Calculated properties

[DFT-r2SCAN] Fe₂CuO₂F₄ (space group P2₁/c): largest atomic moment = 3.68 μB, magnetisation = 0.00 T, lead of parallel spins over the best other order = -245 meV per magnetic atom
[DFT-r2SCAN] OsRb₂O₄ (space group I4/mmm): density = 6.51 g/cm³, cohesive energy = 4.45 eV/atom, states at Fermi level = 0.36 per eV per atom
[DFT-PBE] K₃SbO₄ (space group P2/c): density = 3.70 g/cm³, energy above competing phases = 55 meV/atom, cohesive energy = 3.73 eV/atom
[DFT-r2SCAN] Zn₂RhTi (space group Fm3̄m): volume = 14 Å³/atom
[r2SCAN+rVV10] La₃O₄Br (space group Cmcm): density = 5.65 g/cm³, energy above competing phases = 11 meV/atom, cohesive energy = 6.77 eV/atom
[DFT-r2SCAN] Ni₃Mg₂Ag₆O₈ (space group P2/m): density = 7.20 g/cm³, energy above competing phases = 44 meV/atom, cohesive energy = 4.11 eV/atom, states at Fermi level = 0.15 per eV per atom
[DFT-r2SCAN] CoNiB2 (space group Pmmn) (remark: the magnetic order is undecided): magnetic moment = 0.0 μB/atom
[r2SCAN with spin-orbit coupling] Zn₃SiSb₂Te₂ (space group P4̄m2): spin splitting at the valence edge in r2SCAN = 10 meV, Rashba coefficient of the valence edge in r2SCAN = 0.69 eV Å, spin splitting at the conduction edge in r2SCAN = 2 meV, Rashba coefficient of the conduction edge in r2SCAN = 0.32 eV Å, share of the conduction edge's spins on one axis in r2SCAN = 50 %
[DFT-r2SCAN] Lu₂B₃ (space group Cmcm): formation energy = -0.6 eV/atom
[DFT-r2SCAN] Pt₆BaB₄ (space group P6/mmm): volume = 16 Å³/atom
[PBEsol+DMFT at 600 K with a fixed double counting] RhMnTi₂ (space group Fm3̄m), double counting: fixed, kelvin: 600: magnetic ions' share of the states at the poorer edge of the gap by DMFT, taken as 0 if there is no gap or a wide band sets it = 0.0 %
[DFT-r2SCAN] Ti₃ZrN₅ (space group Cm): volume = 12 Å³/atom
[r2SCAN+U] Cr₂OF₅ (space group I4̄m2) (remark: the magnetic order is undecided): magnetic moment = 0.6 μB/atom
[an optimally tuned hybrid (PBE-based)] Rb3MgH5 (space group I4/mcm): tuned share of exact exchange at short range = 43.9 %, spread of the Wannier function that it's tuned on = 2.08 Å²
[DFT-HSE06] ThNCl (space group P4/nmm): theoretical least direct gap = 4.08 eV, density = 8.05 g/cm³, energy above competing phases = -299 meV/atom
[HSEsol] BaSiTeO₆ (space group P312): theoretical band gap = 5.5 eV
[DFT-r2SCAN] AlPtCe (space group Pnma): magnetic moment = 0.4 μB/atom
[r2SCAN+rVV10] ordered Hg₀.₅Cd₀.₅Te (space group P2₁2₁2₁): magnetic moment = 0.0 μB/atom
[DFT-PBE] GeSi₂O₆ (space group Fdd2): theoretical band gap = 4.8 eV
[DFT-HSE06] SnIrHfNa (space group F4̄3m): theoretical band gap = 2.1 eV
[r2SCAN+rVV10 with independent particles and HSE06's gap] Lu₂LiRbS₄ (space group R3̄m), gap: HSE06, wavelength: 589, thickness: 500: electronic permittivity by independent particles = 5.07
[r2SCAN+U] MnCoO₂ (space group Pmc2₁): theoretical least direct gap = 0.63 eV
[HSE06 with spin-orbit coupling] K2CuAuCl6 (space group I4/mmm): excess of the least direct gap over the band gap by HSE06 with spin-orbit coupling = 0.10 eV, narrowing of HSE06's band gap by spin-orbit coupling = -0.05 eV
[r2SCAN+rVV10] Mn₃S₃·2H₂O (space group C2): density = 3.23 g/cm³, energy above competing phases = 68 meV/atom, cohesive energy = 3.90 eV/atom